Simulation summary

Formula & Symmetry & Functional & Heat of formation [eV per atom] \\
\hline
PbCd5Te6 & C2/m & DFT-r2SCAN & -0.42 \\